Computed values

CaSO4 (space group Cm)
functional: DFT (r2SCAN)
density: 1.95 g/cm³
energy above competing phases: 156 meV/atom
cohesive energy: 4.97 eV/atom
observed: CaSO4 (Cmcm): density 3 g/cm³ (298 K), cohesive energy 2887.8 kJ/mol, or 4.9883 eV per atom (298 K, enthalpy of atomisation at 298.15 K)

Sc2HfN (space group R-3m)
functional: DFT (r2SCAN)
density: 6.75 g/cm³
energy above competing phases: 20 meV/atom
cohesive energy: 5.88 eV/atom
states at Fermi level: 0.48 per eV per atom

BiIrS3 (space group Pnma)
functional: r2SCAN+rVV10
density: 8.26 g/cm³
cohesive energy: 4.37 eV/atom

Sr2Ca3O5 (space group C2/m)
functional: DFT (r2SCAN)
density: 4.13 g/cm³
energy above competing phases: 27 meV/atom
cohesive energy: 5.50 eV/atom

La2HfO4 (space group Pbam)
functional: DFT (r2SCAN)
density: 8.24 g/cm³
energy above competing phases: 120 meV/atom
cohesive energy: 7.02 eV/atom
states at Fermi level: 0.03 per eV per atom

Sr2Mg3ZnP4 (space group C2/m)
functional: LAK
density: 3.19 g/cm³
energy above competing phases: 5 meV/atom

FePd2Ag (space group P4/mmm)
functional: DFT (r2SCAN)
density: 10.43 g/cm³
energy above competing phases: 84 meV/atom
cohesive energy: 3.98 eV/atom
states at Fermi level: 0.33 per eV per atom

Cr2Sn2S5 (space group P2/c)
functional: r2SCAN+rVV10
density: 4.45 g/cm³
energy above competing phases: 42 meV/atom
cohesive energy: 4.09 eV/atom

ZnCoMn2O4 (space group I-42m)
functional: r2SCAN+U
density: 4.94 g/cm³
energy above competing phases: 29 meV/atom

h-BN
functional: r2SCAN+rVV10
density: 2.33 g/cm³
energy above competing phases: -1229 meV/atom
cohesive energy: 6.96 eV/atom
observed: density 2.27 g/cm³ (hexagonal, theoretical density), cohesive energy 6.6 eV per atom (hexagonal)

VO(OH) (space group Pc)
functional: r2SCAN+U
density: 4.19 g/cm³
energy above competing phases: 13 meV/atom
observed: VO(OH) (montroseite, Pnma): density 4 g/cm³

RbPbCl3 (space group P63/mmc)
functional: r2SCAN+rVV10
density: 3.56 g/cm³
energy above competing phases: 148 meV/atom
cohesive energy: 3.24 eV/atom

Ge5Se4S (space group Cmc21)
functional: r2SCAN+rVV10
density: 5.07 g/cm³
energy above competing phases: 7 meV/atom
cohesive energy: 3.67 eV/atom

CoH (space group P63/mmc)
functional: DFT (r2SCAN)
density: 7.96 g/cm³
energy above competing phases: 119 meV/atom
cohesive energy: 3.42 eV/atom
states at Fermi level: 0.59 per eV per atom

Ca2La3Ge5 (space group Cmcm)
functional: DFT (r2SCAN)
density: 5.47 g/cm³
energy above competing phases: 33 meV/atom
cohesive energy: 4.39 eV/atom
states at Fermi level: 0.51 per eV per atom

Ta2VN5 (space group Cmcm)
functional: DFT (r2SCAN)
density: 8.22 g/cm³
energy above competing phases: 171 meV/atom
cohesive energy: 6.58 eV/atom

Zn2FeScO5 (space group Pm)
functional: r2SCAN+U
density: 4.97 g/cm³
energy above competing phases: 16 meV/atom

In3O5 (space group P3)
functional: DFT (r2SCAN)
density: 6.87 g/cm³
energy above competing phases: 105 meV/atom
cohesive energy: 4.31 eV/atom
states at Fermi level: 0.06 per eV per atom

MnIrSi (space group P-62m)
functional: DFT (r2SCAN)
density: 10.85 g/cm³
cohesive energy: 5.69 eV/atom
states at Fermi level: 0.254 per eV per atom

TiO(NO3)2 (space group P21/c)
functional: r2SCAN+rVV10
density: 2.39 g/cm³
energy above competing phases: 37 meV/atom
cohesive energy: 4.60 eV/atom

Cu2NiWS5 (space group P-3m1)
functional: r2SCAN+rVV10
density: 6.09 g/cm³
energy above competing phases: 111 meV/atom
cohesive energy: 4.55 eV/atom
states at Fermi level: 0.38 per eV per atom

V2CuSn (space group P42/mmc)
functional: DFT (r2SCAN)
density: 7.60 g/cm³
energy above competing phases: 90 meV/atom
cohesive energy: 4.16 eV/atom
states at Fermi level: 0.41 per eV per atom

Sc2MoN (space group P4mm)
functional: DFT (r2SCAN)
density: 5.39 g/cm³
energy above competing phases: 30 meV/atom
cohesive energy: 5.69 eV/atom
states at Fermi level: 0.42 per eV per atom

Rb4MoS5 (space group P21)
functional: DFT (r2SCAN)
density: 2.76 g/cm³
energy above competing phases: 52 meV/atom
cohesive energy: 3.46 eV/atom

Ba2Mn2Fe7GaO16 (space group Pc)
functional: r2SCAN+U
density: 5.03 g/cm³
energy above competing phases: 34 meV/atom

YMn4C4 (space group I4/m)
functional: DFT (r2SCAN)
density: 6.09 g/cm³
energy above competing phases: 76 meV/atom
cohesive energy: 5.40 eV/atom
states at Fermi level: 0.39 per eV per atom

Rh(BF4)F2 (space group P21/c)
functional: DFT (r2SCAN)
density: 4.06 g/cm³
energy above competing phases: 36 meV/atom
cohesive energy: 4.48 eV/atom

NiTiSiO5 (space group Pnma)
functional: DFT (r2SCAN)
density: 4.05 g/cm³
energy above competing phases: -3 meV/atom
cohesive energy: 6.21 eV/atom

LiAl4BO8 (space group F-43m)
functional: DFT (r2SCAN)
density: 3.67 g/cm³
cohesive energy: 6.04 eV/atom

Sc4C3 (space group I-43d)
functional: r2SCAN+rVV10
density: 3.87 g/cm³
energy above competing phases: -57 meV/atom
cohesive energy: 6.37 eV/atom

Ti4Ru3Cu3 (space group P2/m)
functional: DFT (r2SCAN)
density: 8.19 g/cm³
energy above competing phases: 145 meV/atom
cohesive energy: 5.33 eV/atom
states at Fermi level: 0.74 per eV per atom

AlGeBO5 (space group Pnnm)
functional: r2SCAN+U
density: 4.07 g/cm³